aqueous Al-O scission with HF2⁻ as the etching species (Al(OH)F(H2O)-OAl(OH)2(H2O) cluster for Al2O3), 3 extra explicit H2O, [etchant] = 1 M, incoming ligand coordinates to the metal first
functional: PBE0-D3(BJ)/SMD//B3LYP-D4
remark: this method missed its lab check; the metal has fewer neighbors than in many solids, so may react far more easily than its film; the metal may hold too few waters; ωB97M-V's barriers on metals are below measured ones; forms with a further bridge, which can be much lower, were left out
ΔG‡(25 °C, largest rise from reactants or any earlier minimum): 35.2 kJ mol⁻¹
common logarithm of the transition-state theory (TST) rate per bond per second in 1 molar etchant at 25 °C: 6.6

slab model of the tetragonal Hf0.5Zr0.5O2 (001) surface (P42/nmc, free-standing, 2 cation layers), indices based on a 3.6 × 3.6 × 5.2 Å unit cell, layered Hf/Zr ordering, 2 adsorbed H2O per face, 26 Å² surface cell
functional: LDA on r2SCAN+rVV10 geometries
remark: the same calculation in r2SCAN+rVV10 missed its lab check; the film left that phase as it relaxed, and what it became depends on the search; the bare film was held to its symmetry
ΔE_ads per H2O vs. the bare slab (exothermic if negative): -1.782 eV